{"formula": "La5V3O7S6", "sg": "Pmmn", "xc": "r2SCAN", "net magnetic moment [μB/atom]": 0.19}